DFT results

Q: What does HSE06 give for a P vacancy near the interface of HfO2 on In-terminated InP(001) (2.0 Å into the InP from interface 2, the lower cation-terminated (001) face of InP against HfO2, at a site bonded to 4 In) (remark: one site in one model; a metastable level; this method missed its lab check)?
A: The vertical trap level above EV of InP, charge state +2 → +1 is 0.96 eV, the Franck-Condon shift in the final state of the +2 → +1 charge transition is 0.70 eV, the vertical trap level above EV of InP, charge state +1 → +2 is -0.29 eV, the Franck-Condon shift in the final state of the +1 → +2 charge transition is 0.54 eV and the ΔQ = (Σ mi ΔR_i²)^½ between charge states +2 and +1 is 9.3 amu^½ Å.

Task: estimate the HSE06 result for an In vacancy near the Al₂O₃/InP(001) interface with In termination (InP side of interface 1 (upper cation-terminated (001) face, against Al₂O₃), 6.5 Å deep, coordinated by 4 P) (remark: one site in one model; one charge is only metastable; the defect moves or rebonds away from this site; this method missed its lab check; includes rebonding).
Answer: vertical trap level above EV of InP, charge state 0 → -1 1.75 eV, Franck-Condon shift in the final state of the 0 → -1 charge transition 0.40 eV, vertical trap level above EV of InP, charge state -1 → 0 0.61 eV, Franck-Condon shift in the final state of the -1 → 0 charge transition 0.74 eV and ΔQ = (Σ mi ΔR_i²)^½ between charge states 0 and -1 13.7 amu^½ Å